TiZr2Al (R-3m, rhombohedral) (+1.6% uniaxial strain along [11-20]) was studied in EAM (force field), where its volume equals 20.6 Å³/atom.
Ba2ZrSnO6 (P4/mmm) (at 6 GPa) was studied in GGA-PBE, where its lowest optical phonon at the zone centre (negative if imaginary) equals 90.89 cm⁻¹ and its mean electronic relative permittivity equals 4.640.
SnTi5N8 (R-3m) was studied in GGA-PBEsol, where its hole mass (harmonic mean over directions) equals 0.560 m_e.
Within MS2, an isolated sheet of TaS2 (tantalum disulfide) is found to have a density of states within about 0.2 eV of the Fermi level of 0.744 states/eV per atom.